rhombohedral Al$_{2}$Ga$_{3}$PSb$_{4}$ [R3m] by r2SCAN+SOC => density of electronic states g(E) within roughly 0.2 eV on either side of the Fermi level 0.022 states/eV per atom
AgPd$_{2}$Ti$_{2}$, (100) film, ca. 15 Å thick, in the ordered crystal's own setting, outermost Pd sites occupied by Ni by r2SCAN => density of electronic states g(E) within roughly 0.2 eV on either side of the Fermi level 0.849 states/eV per atom, spin polarization near E$_{F}$ 25.33 %, maximum spin magnetic moment on a single atom 1.254 μ_B
Ni$_{2}$LiSi, (110) film, thickness of about 10 Å, with substitution of the outermost Li by Mg by PBEsol (remark: doubtful) => density of electronic states g(E) within roughly 0.2 eV on either side of the Fermi level 0.569 states/eV per atom
tetragonal AgPt$_{2}$Mo [P4/mmm], (110) facet, film thickness 5.9 Å by WC => density of electronic states g(E) within roughly 0.2 eV on either side of the Fermi level 0.635 states/eV per atom
NbNiAs, (100) film, about 9 Å thick, with P for the outermost As by HSE06 => density of electronic states g(E) within roughly 0.2 eV on either side of the Fermi level 0.358 states/eV per atom
Sc4Pd2AuGa [R-3m], (10-10) surface, 5.4 Å film by HSE06 => density of electronic states g(E) within roughly 0.2 eV on either side of the Fermi level 0.528 states/eV per atom
trigonal Ni$_{3}$Sr$_{2}$ [P-3m1], (10-10) facet, film thickness 7.0 Å by PBEsol => density of electronic states g(E) within roughly 0.2 eV on either side of the Fermi level 1.121 states/eV per atom, spin polarization near E$_{F}$ -40.55 %, maximum spin magnetic moment on a single atom 0.443 μ_B
monoclinic Zn$_{3}$NiY [P2$_{1}$/m], (010) facet, film thickness 6.0 Å by HSE06 => density of electronic states g(E) within roughly 0.2 eV on either side of the Fermi level 0.388 states/eV per atom